We ran OFR2 on orthorhombic Lu₄Se₃O₄ in Amm2, no. 38 and found that its electron effective mass is 0.13 mₑ. When rhombohedral ordered CaS₀.₅Se₀.₅ in R3̄m, no. 166 ((0001) biaxial strain, ε = +1.5%) is calculated with r2SCANh, the calculated energy gap is 3.24 eV. We ran r2SCAN meta-GGA on double perovskite Ba₂ScSbO₆ (ε_biax = +2.25% in the (001) plane, all other strains zero) and found that its lowest Γ-point phonon frequency excluding acoustic modes (imaginary reported as negative) is 106.4 cm^-1, its average high-frequency dielectric constant is 4.221, its static refractive index n(0) averaged over directions is 2.055 and its optical anisotropy Δn (n_e − n_o) is 0.005. When monoclinic InGa₂BSb₄ in Pm, no. 6 is calculated with r2SCAN+D4, the atomic volume is 27.2 Å3/atom. We ran MACE-MPA-0 (machine-learned potential) on hexagonal Ca₄Nb₂S₉ (calcium niobium sulfide) in P6₃/m, no. 176 and found that its lowest Γ-point phonon frequency excluding acoustic modes (imaginary reported as negative) is -114.8 cm^-1. We ran rVV10 on monoclinic ordered W₀.₅Mo₀.₅Te₁.₂₅Se₀.₇₅ in Pm, no. 6 and found that its formation energy from the elements is -0.22 eV per atom. We ran r2SCAN meta-GGA on monoclinic Nb₂Mo₄IrPt intermetallic in Pm, no. 6 and found that its crystal density is 12.42 g/cm^3, its ⟨d_NN⟩ is 2.564 Å, its length of lattice vector a is 5.040 Å, its length of lattice vector b is 5.025 Å, its lattice parameter c is 5.052 Å and its β (conventional cell) is 90.48 degrees. We ran DFT-LDA on beta-AuSe and found that its density of states N(E) averaged over approximately E_F ± 0.2 eV is 0.088 states/eV per atom. When trigonal WSTe in P3̄m1, no. 164 is calculated with r2SCAN+D3(BJ), the calculated energy gap is 0.45 eV. When tetragonal AlHfPd₂ intermetallic in P4/mmm, no. 123 is calculated with MACE-MPA-0 (machine-learned potential) (remark: without LO-TO splitting), the maximum zone-center phonon frequency (no LO-TO splitting) is 248 cm^-1. We ran DFT (PBEsol) on SnHfO3 in R3m (-4.5% biaxial strain in the (0001) plane, other dimensions held) and found that its strain energy is 75.30 meV/atom and its half-trace of the in-plane stress tensor (compression negative) is -20.48 GPa. When orthorhombic AgNiIn₂Bi₂ intermetallic in F222, no. 22 is calculated with DFT (PBEsol) (remark: without LO-TO splitting), the maximum zone-center phonon frequency (no LO-TO splitting) is 152 cm^-1.